Relaxed structures from a DFT study of these cases:
- Ge on Si's site with added H near the interface of nitrided SiO2 on the polar faces of 4H-SiC
- Ge on Si's site near the interface of nitrided SiO2 on the polar faces of 4H-SiC

They can include metastable forms and reference structures, such as a clean host or a free molecule. Learned potentials proposed many of the starting structures, and made any amorphous part.

A periodic cell (C83GeH4N13O62Si121, net moment 1 μB), relaxed in r2SCAN:
284
Lattice="11.0972 0 0 -0.4268 11.089 0 -0.4669 -0.38 26.8402" pbc="T T T"
C 7.984 0.704 0.543
C 2.024 2.061 0.714
C 3.285 7.29 0.693
C 0.207 7.951 0.685
C 10.127 2.942 0.795
C 6.339 6.518 0.754
N 5.003 1.379 0.921
C 1.214 5.06 0.862
N 8.373 8.788 0.885
N 5.404 9.568 0.865
N 2.448 10.252 0.94
N 10.542 10.973 0.896
N 7.092 3.61 0.968
N 4.191 4.286 0.971
N 9.248 5.827 1.004
Si 9.727 1.137 1.307
Si 6.679 1.905 1.349
Si 5.026 7.855 1.279
Si 1.992 8.553 1.331
Si 10.044 9.291 1.294
Si 7.102 10.009 1.253
Si 1.575 0.326 1.36
Si 3.756 2.59 1.361
Si 0.762 3.334 1.424
Si 8.774 4.138 1.428
Si 5.84 4.779 1.434
Si 2.943 5.517 1.425
Si 8.047 7.079 1.402
Si 4.137 10.76 1.36
Si -0.16 6.252 1.464
C 1.576 0.38 3.249
C 9.682 1.136 3.211
C 6.708 1.859 3.239
C 4.992 7.775 3.196
C 1.991 8.499 3.228
C 10.124 9.241 3.208
C 7.127 10.031 3.183
C 4.141 10.735 3.248
C 3.711 2.593 3.257
C 0.743 3.336 3.291
C 8.829 4.091 3.295
C 5.854 4.831 3.3
C 2.881 5.566 3.292
C -0.121 6.29 3.314
C 7.978 7.059 3.277
Si 8.836 10.489 3.844
Si 6.276 0.142 3.875
Si 3.285 0.871 3.89
Si 0.298 1.606 3.883
Si 8.405 2.356 3.885
Si 5.425 3.092 3.895
Si 2.452 3.831 3.91
Si 10.544 4.564 3.918
Si 7.555 5.331 3.919
Si 4.581 6.065 3.903
Si 1.589 6.788 3.905
Si 9.688 7.54 3.903
Si 6.698 8.3 3.858
Si 3.709 9.008 3.862
Si 0.72 9.741 3.872
C 6.276 0.14 5.777
C 3.289 0.875 5.785
C 0.299 1.609 5.776
C 8.411 2.354 5.778
C 5.432 3.096 5.783
C 2.446 3.836 5.793
C 10.545 4.573 5.796
C 7.555 5.327 5.8
C 4.578 6.065 5.792
C 1.586 6.791 5.795
C 9.686 7.538 5.789
C 6.693 8.285 5.768
C 3.71 9.005 5.77
C 0.725 9.738 5.771
C 8.834 10.482 5.751
Si 1.58 0.372 6.399
Si 9.687 1.113 6.389
Si 6.706 1.862 6.41
Si 3.728 2.603 6.404
Si 0.732 3.34 6.4
Si 8.831 4.087 6.403
Si 5.85 4.826 6.418
Si 2.874 5.564 6.413
Si -0.13 6.306 6.407
Si 7.977 7.052 6.415
Si 4.993 7.786 6.416
Si 2.006 8.512 6.415
Si 10.115 9.259 6.406
Si 7.127 10.001 6.403
Si 4.142 10.731 6.407
C 1.583 0.368 8.286
C 9.685 1.11 8.268
C 6.706 1.867 8.3
C 3.735 2.608 8.281
C 0.73 3.346 8.277
C 8.826 4.093 8.278
C 5.847 4.825 8.309
C 2.876 5.564 8.295
C -0.135 6.313 8.286
C 7.979 7.048 8.31
C 4.991 7.781 8.31
C 2.005 8.509 8.312
C 10.116 9.261 8.299
C 7.126 9.998 8.3
C 4.142 10.729 8.304
Si -0.127 -0.104 8.926
Si 7.983 0.633 8.932
Si 4.997 1.369 8.93
Si 2.031 2.095 8.869
Si 10.092 2.842 8.865
Si 7.13 3.596 8.934
Si 4.144 4.329 8.948
Si 1.16 5.1 8.891
Si 9.266 5.809 8.931
Si 6.271 6.55 8.944
Si 0.291 8.026 8.949
Si 8.411 8.774 8.94
Si 5.421 9.498 8.949
Si 2.436 10.23 8.944
Si 3.287 7.28 8.956
C 2.045 2.147 10.715
C 10.083 2.842 10.718
C -0.172 -0.11 10.822
C 7.979 0.639 10.833
C 5.006 1.374 10.823
C 7.137 3.602 10.832
C 1.159 5.121 10.757
C 9.269 5.806 10.836
C 6.275 6.548 10.842
C 8.41 8.776 10.837
C 2.464 10.178 10.842
C 4.152 4.337 10.86
C 3.282 7.265 10.867
C 0.279 8.025 10.862
C 5.422 9.485 10.853
Si 0.722 3.357 11.163
Si 9.694 1.152 11.44
Si 6.7 1.879 11.447
Si 8.863 4.07 11.441
Si 7.986 7.05 11.442
Ge 1.596 0.406 11.54
Si 3.705 2.608 11.47
Si 5.866 4.827 11.482
Si 2.845 5.542 11.494
Si -0.125 6.287 11.492
Si 4.987 7.754 11.498
Si 1.988 8.484 11.495
Si 10.109 9.276 11.483
Si 7.122 10.001 11.461
Si 4.147 10.728 11.478
H 3.341 0.981 12.237
C 0.733 3.324 12.892
C 9.724 1.176 13.341
C 6.684 1.886 13.321
C 7.998 7.062 13.31
C 3.69 2.645 13.423
C 8.899 4.056 13.363
C 5.906 4.836 13.4
C 2.822 5.511 13.435
C -0.131 6.258 13.449
C 4.97 7.721 13.423
C 1.966 8.492 13.387
C 10.115 9.314 13.398
C 7.117 10.012 13.352
C 4.152 10.699 13.393
C 1.569 0.423 13.641
Si 0.344 1.852 13.943
Si 8.408 2.364 13.935
Si 2.202 3.752 13.914
Si -0.379 4.392 13.909
Si 7.661 5.336 13.933
Si 6.267 0.161 13.968
Si 5.439 3.137 14.011
Si 9.674 7.586 13.97
Si 6.699 8.267 13.981
Si 3.686 8.975 13.952
Si 8.811 10.558 13.955
Si 3.341 0.891 14.06
Si 4.552 5.964 14.063
Si 1.563 6.736 14.095
Si 0.711 9.737 14.115
C 0.719 3.328 15.217
H 6.711 8.261 15.462
O 8.405 2.198 15.577
O 7.944 5.454 15.551
O 3.487 8.924 15.576
O 8.575 10.744 15.594
N 6.326 0.415 15.713
O 3.668 0.976 15.683
O 4.551 5.68 15.705
N 9.504 7.773 15.684
N 5.404 3.111 15.772
N 1.627 6.782 15.878
N 0.737 9.409 15.856
Si 7.947 0.76 16.21
Si 5.091 1.473 16.325
H 0.7 3.313 16.306
Si 2.136 8.419 16.32
Si 8.982 6.318 16.445
Si 5.015 4.502 16.746
O 10.349 5.438 16.719
Si -0.626 8.764 16.727
Si 0.606 6.244 17.195
O 6.12 5.179 17.732
O 7.943 0.874 17.79
O 3.914 3.931 17.836
O 8.223 6.775 17.768
O 0.024 7.67 17.75
O 2.6 8.394 17.845
O 4.947 1.535 17.943
O 9.75 9.68 17.851
Si 6.874 6.356 18.539
O 1.16 5.644 18.62
O 5.958 7.683 18.699
O 0.289 0.644 18.829
Si 4.008 2.596 18.767
O 2.531 1.977 18.97
Si 10.012 10.47 19.232
Si 7.63 0.392 19.292
O 6.037 10.346 19.336
Si 2.475 8.844 19.377
O 2.077 10.41 19.377
Si 1.73 0.732 19.572
O 9.012 -0.23 19.815
Si 5.542 8.843 19.754
O 7.433 5.816 19.949
Si 0.684 6.369 20.035
O 3.953 8.781 20.015
O 7.41 1.742 20.15
O 10.142 6.218 20.126
O 1.438 7.827 20.112
O 4.624 2.831 20.233
O -0.373 9.802 20.567
Si 8.805 5.526 20.762
O 8.927 3.899 20.878
O 1.422 0.859 21.173
O 6.238 8.447 21.151
Si 7.92 2.714 21.355
O 1.191 5.638 21.396
Si 5.128 2.623 21.752
Si 0.212 10.669 21.833
O 6.55 3.386 21.923
O 5.432 1.075 22.151
O 8.573 6.15 22.226
O 7.591 10.43 22.169
O 8.658 1.838 22.505
Si 6.604 9.208 22.512
O 10.527 0.04 22.776
O 3.983 3.122 22.762
O 1.266 9.901 22.798
Si 8.973 0.329 23.007
Si 1.291 5.78 22.999
O 5.301 9.809 23.248
O 2.344 6.923 23.441
Si 5.276 0.24 23.53
Si 7.726 6.615 23.499
O 7.333 8.169 23.468
O 1.828 4.374 23.561
O 6.394 5.708 23.664
O -0.102 6.13 23.73
O 3.715 0.23 23.869
Si 3.183 3.663 24.046
Si 2.035 10.358 24.157
O 8.625 0.012 24.575
O 4.587 7.319 24.691
O 6.14 0.868 24.771
O 4.199 4.682 24.787
Si 5.295 5.864 24.828
O 8.632 6.533 24.815
Si 2.99 7.525 24.787
O 2.574 9.06 24.931
O 1.501 0.13 25.123
O 2.648 2.532 25.073
Si 10.124 6.052 25.093
O -0.056 2.158 25.204
O 8.266 2.37 25.345
Si 7.599 0.867 25.511
O 9.982 4.468 25.457
Si 1.42 1.651 25.679
Si 9.732 2.911 25.817
O 2.524 6.702 26.116
O -0.288 7.147 26.115
O 6.132 5.869 26.204
H 0.792 4.686 26.612

A periodic cell (C83GeH4N13O62Si121, charge +1), relaxed in r2SCAN:
284
Lattice="11.0972 0 0 -0.4268 11.089 0 -0.4669 -0.38 26.8402" pbc="T T T"
C 7.982 0.703 0.543
C 2.022 2.059 0.713
C 3.283 7.288 0.69
C 0.205 7.949 0.682
C 10.126 2.94 0.794
C 6.339 6.516 0.75
N 5.002 1.378 0.922
C 1.212 5.058 0.862
N 8.372 8.787 0.885
N 5.402 9.567 0.864
N 2.446 10.251 0.941
N 10.54 10.972 0.897
N 7.091 3.608 0.97
N 4.189 4.285 0.971
N 9.247 5.824 1.005
Si 7.101 10.009 1.246
Si 9.726 1.137 1.301
Si 6.678 1.903 1.344
Si 5.024 7.853 1.271
Si 1.991 8.551 1.326
Si 10.043 9.289 1.288
Si 1.573 0.325 1.354
Si 3.753 2.589 1.354
Si 0.76 3.332 1.42
Si 8.774 4.136 1.423
Si 5.838 4.778 1.428
Si 2.941 5.516 1.42
Si 8.046 7.077 1.396
Si 4.136 10.758 1.354
Si -0.161 6.25 1.458
C 1.575 0.378 3.249
C 9.681 1.134 3.211
C 6.706 1.857 3.239
C 4.99 7.773 3.194
C 1.99 8.497 3.228
C 10.123 9.239 3.208
C 7.126 10.029 3.182
C 4.139 10.733 3.246
C 3.71 2.592 3.256
C 0.742 3.334 3.291
C 8.828 4.089 3.295
C 5.852 4.83 3.298
C 2.879 5.564 3.292
C -0.122 6.288 3.313
C 7.977 7.057 3.274
Si 6.696 8.297 3.849
Si 8.835 10.487 3.835
Si 6.273 0.14 3.867
Si 3.285 0.87 3.883
Si 0.297 1.605 3.876
Si 8.403 2.354 3.878
Si 5.423 3.091 3.888
Si 2.451 3.83 3.904
Si 10.544 4.562 3.913
Si 7.553 5.33 3.911
Si 4.58 6.064 3.897
Si 1.588 6.786 3.9
Si 9.687 7.537 3.895
Si 3.708 9.006 3.855
Si 0.72 9.738 3.865
C 6.274 0.138 5.775
C 3.289 0.874 5.784
C 0.298 1.607 5.777
C 8.408 2.353 5.779
C 5.428 3.096 5.781
C 2.446 3.835 5.792
C 10.545 4.57 5.797
C 7.553 5.326 5.797
C 4.576 6.064 5.792
C 1.585 6.79 5.796
C 9.685 7.534 5.787
C 6.691 8.28 5.764
C 3.709 9.004 5.77
C 0.725 9.736 5.771
C 8.833 10.48 5.751
Si 1.583 0.37 6.386
Si 9.685 1.111 6.374
Si 6.699 1.863 6.396
Si 3.726 2.602 6.399
Si 0.735 3.34 6.391
Si 8.828 4.088 6.39
Si 5.848 4.825 6.41
Si 2.873 5.563 6.409
Si -0.129 6.304 6.403
Si 7.976 7.05 6.407
Si 4.991 7.784 6.409
Si 2.006 8.511 6.411
Si 10.115 9.253 6.392
Si 7.124 9.995 6.387
Si 4.14 10.728 6.401
C 1.589 0.368 8.282
C 9.683 1.109 8.277
C 6.695 1.869 8.295
C 3.732 2.607 8.283
C 0.738 3.344 8.278
C 8.822 4.096 8.271
C 5.847 4.823 8.307
C 2.875 5.562 8.297
C -0.134 6.309 8.29
C 7.978 7.046 8.309
C 4.99 7.778 8.309
C 2.004 8.51 8.316
C 10.115 9.251 8.293
C 7.122 9.987 8.291
C 4.141 10.727 8.306
Si 10.101 2.866 8.827
Si -0.11 -0.124 8.884
Si 7.952 0.622 8.882
Si 4.988 1.368 8.932
Si 2.035 2.092 8.875
Si 7.127 3.598 8.927
Si 4.144 4.33 8.944
Si 1.163 5.097 8.895
Si 9.266 5.811 8.928
Si 6.27 6.548 8.941
Si 0.293 8.021 8.947
Si 8.409 8.768 8.932
Si 5.416 9.492 8.943
Si 2.437 10.229 8.944
Si 3.286 7.279 8.953
C 2.059 2.131 10.735
C 10.09 2.864 10.701
C -0.163 -0.12 10.803
C 7.939 0.627 10.81
C 4.986 1.368 10.837
C 7.139 3.6 10.831
C 1.159 5.107 10.769
C 9.271 5.802 10.839
C 6.275 6.547 10.842
C 8.408 8.773 10.836
C 4.154 4.336 10.858
C 3.279 7.268 10.865
C 0.277 8.026 10.866
C 5.421 9.484 10.853
C 2.459 10.195 10.855
Si 9.649 1.151 11.082
Si 0.74 3.344 11.192
Si 6.679 1.888 11.447
Si 8.855 4.077 11.449
Si 7.985 7.043 11.445
Ge 1.599 0.411 11.543
Si 3.716 2.617 11.469
Si 5.865 4.83 11.483
Si 2.85 5.544 11.493
Si -0.122 6.282 11.498
Si 4.984 7.75 11.499
Si 1.988 8.487 11.498
Si 10.099 9.263 11.488
Si 7.119 9.981 11.47
Si 4.152 10.724 11.473
H 10.345 0.876 12.657
C 0.729 3.298 12.926
C 6.7 1.88 13.316
C 8.003 7.056 13.311
C 3.699 2.614 13.384
C 8.915 4.047 13.372
C 5.911 4.833 13.399
C 2.833 5.514 13.429
C 4.969 7.725 13.422
C 1.969 8.492 13.386
C 10.118 9.312 13.408
C 7.118 10.009 13.361
C 4.142 10.716 13.367
C -0.121 6.254 13.454
C 1.597 0.427 13.623
C 9.789 1.141 13.576
Si 8.404 2.371 13.947
Si 2.238 3.76 13.903
Si -0.358 4.398 13.931
Si 7.664 5.332 13.941
Si 3.686 8.985 13.948
Si 6.258 0.16 13.97
Si 3.357 0.894 14.048
Si 5.434 3.134 14.008
Si 9.683 7.574 13.978
Si 6.697 8.254 13.987
Si 8.793 10.488 14.049
Si 0.434 1.882 14.082
Si 4.558 5.966 14.066
Si 1.574 6.738 14.102
Si 0.725 9.736 14.123
C 0.802 3.378 15.262
H 6.711 8.252 15.467
O 8.406 2.157 15.576
O 7.957 5.449 15.552
O 3.487 8.943 15.57
N 6.297 0.414 15.709
O 3.652 0.985 15.667
O 4.553 5.682 15.703
N 9.508 7.776 15.686
O 8.508 10.675 15.666
N 5.395 3.113 15.765
N 1.639 6.789 15.878
N 0.741 9.414 15.858
Si 7.907 0.74 16.241
Si 5.07 1.48 16.327
Si 2.145 8.426 16.328
H 0.819 3.393 16.35
Si 8.988 6.319 16.454
O 10.36 5.441 16.707
Si -0.619 8.764 16.738
Si 5.016 4.505 16.751
Si 0.618 6.242 17.199
O 6.127 5.184 17.723
O 0.034 7.667 17.747
O 7.892 0.897 17.81
O 3.914 3.934 17.834
O 8.224 6.779 17.768
O 2.611 8.399 17.848
O 4.928 1.535 17.939
O 9.76 9.677 17.858
Si 6.876 6.357 18.546
O 1.166 5.639 18.62
O 5.959 7.683 18.704
O 0.29 0.644 18.831
Si 4 2.602 18.776
O 2.524 1.982 18.971
Si 10.013 10.473 19.241
Si 7.615 0.395 19.318
O 6.027 10.345 19.35
Si 2.476 8.844 19.386
O 2.079 10.411 19.374
Si 1.731 0.733 19.578
O 9.007 -0.227 19.804
Si 5.541 8.838 19.767
O 7.439 5.808 19.947
Si 0.687 6.363 20.041
O 3.952 8.772 20.025
O 10.146 6.208 20.122
O 1.433 7.825 20.106
O 7.403 1.743 20.174
O 4.626 2.836 20.234
O -0.376 9.806 20.574
Si 8.807 5.525 20.769
O 8.925 3.898 20.894
O 1.425 0.858 21.177
O 6.244 8.441 21.158
Si 7.915 2.719 21.376
O 1.197 5.635 21.399
Si 5.123 2.629 21.758
Si 0.212 10.672 21.841
O 6.543 3.394 21.935
O 5.425 1.08 22.155
O 8.573 6.164 22.224
O 7.595 10.432 22.167
O 8.651 1.842 22.525
Si 6.608 9.21 22.518
O 10.528 0.05 22.781
O 3.971 3.127 22.759
O 1.263 9.898 22.804
Si 8.973 0.33 23.013
Si 1.292 5.779 23.003
O 5.302 9.813 23.246
O 2.348 6.921 23.441
Si 5.272 0.241 23.532
Si 7.726 6.622 23.501
O 7.336 8.177 23.479
O 1.822 4.375 23.574
O 6.393 5.715 23.661
O -0.103 6.134 23.728
O 3.713 0.227 23.875
Si 3.18 3.665 24.05
Si 2.034 10.354 24.163
O 8.623 0.008 24.579
O 4.587 7.32 24.705
O 6.136 0.869 24.774
O 4.2 4.681 24.788
Si 5.296 5.864 24.827
O 8.63 6.531 24.818
Si 2.989 7.523 24.789
O 2.57 9.057 24.939
O 1.5 0.127 25.129
O 2.65 2.531 25.078
Si 10.124 6.052 25.089
O -0.058 2.157 25.204
O 8.263 2.37 25.349
Si 7.596 0.867 25.508
O 9.984 4.469 25.459
Si 1.419 1.651 25.676
Si 9.731 2.911 25.812
O 2.519 6.697 26.117
O -0.288 7.145 26.115
O 6.136 5.861 26.204
H 0.79 4.683 26.612

A periodic cell (C83GeH4N13O62Si121, charge -1), relaxed in r2SCAN:
284
Lattice="11.0972 0 0 -0.4268 11.089 0 -0.4669 -0.38 26.8402" pbc="T T T"
C 7.982 0.71 0.528
C 2.02 2.067 0.706
C 6.335 6.527 0.747
C 3.282 7.295 0.683
C 0.205 7.958 0.674
C 10.124 2.949 0.784
C 1.211 5.067 0.848
N 5.401 9.573 0.85
N 4.999 1.386 0.904
N 8.37 8.793 0.871
N 2.445 10.258 0.925
N 10.538 10.979 0.88
N 7.088 3.619 0.952
N 4.188 4.293 0.957
N 9.245 5.835 0.989
Si 7.099 10.014 1.244
Si 9.724 1.143 1.298
Si 6.675 1.912 1.335
Si 5.022 7.862 1.276
Si 1.99 8.559 1.321
Si 10.04 9.297 1.285
Si 4.134 10.766 1.349
Si 1.571 0.331 1.351
Si 3.753 2.597 1.352
Si 0.758 3.342 1.416
Si 8.769 4.147 1.419
Si 5.836 4.787 1.425
Si 2.94 5.523 1.417
Si 8.043 7.086 1.396
Si -0.163 6.26 1.453
C 1.573 0.386 3.231
C 9.676 1.143 3.196
C 6.705 1.865 3.221
C 3.709 2.601 3.242
C 4.989 7.781 3.188
C 1.989 8.504 3.213
C 10.119 9.247 3.193
C 7.124 10.037 3.168
C 4.139 10.741 3.232
C 0.74 3.345 3.277
C 8.823 4.099 3.281
C 5.85 4.84 3.287
C 2.879 5.572 3.279
C -0.125 6.297 3.298
C 7.974 7.066 3.266
Si 8.831 10.495 3.835
Si 6.274 0.15 3.865
Si 3.283 0.877 3.876
Si 0.294 1.613 3.869
Si 8.399 2.364 3.875
Si 5.425 3.1 3.885
Si 2.449 3.838 3.901
Si 10.538 4.573 3.908
Si 7.55 5.339 3.914
Si 4.577 6.072 3.9
Si 1.585 6.791 3.896
Si 9.684 7.545 3.894
Si 6.694 8.307 3.854
Si 3.706 9.015 3.854
Si 0.716 9.746 3.859
C 0.721 9.742 5.746
C 8.83 10.489 5.737
C 6.278 0.149 5.76
C 3.288 0.881 5.76
C 0.293 1.616 5.751
C 8.402 2.365 5.762
C 5.434 3.105 5.766
C 2.443 3.842 5.779
C 10.536 4.583 5.779
C 7.549 5.336 5.793
C 4.573 6.073 5.787
C 1.581 6.791 5.778
C 9.68 7.54 5.773
C 6.688 8.293 5.762
C 3.706 9.013 5.757
Si 1.577 0.378 6.375
Si 9.681 1.127 6.373
Si 6.702 1.87 6.409
Si 3.732 2.607 6.387
Si 0.721 3.348 6.383
Si 8.826 4.094 6.399
Si 5.845 4.833 6.418
Si 2.867 5.568 6.414
Si -0.135 6.311 6.404
Si 7.973 7.061 6.414
Si 4.986 7.796 6.417
Si 1.997 8.514 6.4
Si 10.113 9.26 6.39
Si 7.125 10.01 6.402
Si 4.143 10.744 6.393
C 1.582 0.375 8.246
C 9.676 1.127 8.239
C 3.746 2.615 8.248
C 0.716 3.356 8.245
C 6.7 1.873 8.301
C 8.819 4.101 8.272
C 5.839 4.833 8.307
C 2.868 5.567 8.296
C -0.14 6.316 8.282
C 7.973 7.058 8.306
C 4.983 7.792 8.311
C 1.994 8.506 8.28
C 10.112 9.257 8.268
C 7.124 10.007 8.3
C 4.15 10.743 8.275
Si 2.034 2.12 8.821
Si -0.144 -0.102 8.883
Si 7.986 0.644 8.935
Si 4.985 1.375 8.932
Si 10.093 2.848 8.855
Si 7.124 3.602 8.933
Si 1.151 5.094 8.896
Si 9.259 5.817 8.928
Si 6.264 6.56 8.945
Si 0.288 8.037 8.935
Si 8.414 8.787 8.942
Si 2.448 10.223 8.902
Si 4.134 4.327 8.95
Si 3.274 7.292 8.96
Si 5.412 9.514 8.955
C 2.068 2.193 10.629
C 10.89 -0.113 10.732
C 10.088 2.849 10.71
C 2.505 10.155 10.75
C 7.978 0.654 10.839
C 4.973 1.374 10.844
C 7.129 3.607 10.829
C 1.146 5.113 10.768
C 9.262 5.815 10.831
C 6.266 6.559 10.843
C 8.414 8.786 10.845
C 4.144 4.332 10.868
C 3.268 7.273 10.874
C 0.278 8.039 10.852
C 5.417 9.504 10.867
Si 0.734 3.33 11.181
Ge 1.608 0.412 11.354
Si 9.718 1.152 11.436
Si 6.684 1.882 11.448
Si 8.862 4.073 11.431
Si 7.982 7.061 11.443
Si 3.676 2.6 11.483
Si 5.854 4.834 11.477
Si 2.836 5.545 11.492
Si -0.129 6.301 11.48
Si 4.974 7.769 11.501
Si 1.979 8.52 11.497
Si 10.126 9.306 11.481
Si 7.123 10.015 11.467
Si 4.116 10.735 11.489
C 0.739 3.261 12.922
H 1.51 0.455 13.142
C 6.676 1.896 13.326
C 7.992 7.071 13.316
C 9.742 1.184 13.351
C 3.651 2.597 13.443
C 8.894 4.065 13.353
C 5.888 4.841 13.391
C 2.813 5.522 13.43
C -0.14 6.271 13.43
C 4.956 7.741 13.428
C 1.939 8.536 13.419
C 10.135 9.338 13.429
C 7.107 10.027 13.363
C 4.082 10.74 13.429
Si 8.413 2.367 13.923
Si 2.192 3.761 13.921
Si -0.378 4.407 13.886
Si 7.646 5.336 13.923
Si 6.247 0.175 13.977
Si 5.414 3.136 14.005
Si 9.674 7.596 13.975
Si 6.689 8.279 13.982
Si 3.66 8.991 13.974
Si 8.819 10.569 13.958
Si 0.326 1.884 14.136
Si 4.54 5.978 14.053
Si 1.546 6.737 14.092
C 1.513 0.477 14.331
Si 3.308 0.911 14.257
Si 0.696 9.758 14.293
C 0.685 3.455 15.246
O 7.905 5.436 15.55
H 6.706 8.267 15.464
O 8.444 2.206 15.572
O 3.47 8.873 15.606
O 8.623 10.738 15.608
N 6.387 0.427 15.726
O 4.547 5.693 15.702
N 9.503 7.729 15.703
O 3.789 1.018 15.827
N 5.466 3.147 15.773
N 1.609 6.696 15.893
N 0.737 9.276 15.985
Si 8.008 0.763 16.206
H 0.666 3.498 16.333
Si 5.221 1.525 16.377
Si 8.956 6.278 16.443
Si 2.146 8.31 16.363
Si 5.015 4.516 16.735
O 10.299 5.38 16.753
Si 10.46 8.668 16.8
Si 0.58 6.157 17.205
O 8 0.883 17.791
O 3.904 3.92 17.812
O 6.091 5.186 17.758
O 8.209 6.755 17.77
O -0.006 7.561 17.82
O 2.651 8.226 17.88
O 9.719 9.593 17.909
O 5.114 1.614 18.002
Si 6.863 6.358 18.546
O 1.148 5.557 18.636
O 5.958 7.694 18.698
O 0.309 0.593 18.801
Si 4.045 2.601 18.756
O 2.605 1.883 18.904
Si 10.014 10.444 19.241
Si 7.649 0.406 19.283
O 2.067 10.322 19.305
O 6.061 10.352 19.329
Si 2.497 8.767 19.377
Si 1.768 0.665 19.509
O 9.032 -0.195 19.834
Si 5.557 8.853 19.752
O 7.419 5.825 19.962
Si 0.68 6.323 20.03
O 3.97 8.784 20.039
O 7.398 1.747 20.148
O 10.136 6.203 20.139
O 1.458 7.769 20.135
O 4.578 2.882 20.25
O -0.372 9.783 20.581
Si 8.793 5.527 20.765
O 8.912 3.899 20.879
O 1.483 0.816 21.117
O 6.271 8.455 21.141
Si 7.904 2.716 21.353
O 1.176 5.591 21.401
Si 5.107 2.64 21.751
Si 0.234 10.674 21.816
O 6.536 3.391 21.923
O 5.409 1.086 22.135
O 8.566 6.149 22.231
O 7.627 10.422 22.178
O 8.641 1.845 22.506
Si 6.622 9.212 22.507
O 10.557 0.099 22.747
O 3.975 3.132 22.777
O 1.268 9.905 22.801
Si 8.997 0.343 23.002
Si 1.278 5.772 22.997
O 5.309 9.82 23.218
O 2.33 6.923 23.427
Si 5.279 0.246 23.514
Si 7.719 6.614 23.502
O 7.324 8.168 23.476
O 1.817 4.379 23.59
O 6.387 5.706 23.66
O -0.115 6.135 23.721
O 3.724 0.226 23.877
Si 3.177 3.67 24.062
Si 2.037 10.361 24.159
O 8.656 0.025 24.571
O 6.158 0.868 24.744
O 4.577 7.323 24.661
O 4.195 4.688 24.796
Si 5.288 5.873 24.823
O 8.624 6.533 24.817
Si 2.98 7.523 24.773
O 2.567 9.057 24.926
O 1.5 0.135 25.117
O 2.651 2.529 25.077
Si 10.119 6.056 25.089
O -0.057 2.163 25.194
O 8.267 2.378 25.333
O 9.982 4.472 25.444
Si 7.611 0.87 25.5
Si 1.416 1.655 25.68
Si 9.732 2.916 25.811
O 2.528 6.7 26.104
O -0.288 7.155 26.102
O 6.128 5.893 26.194
H 0.792 4.693 26.599
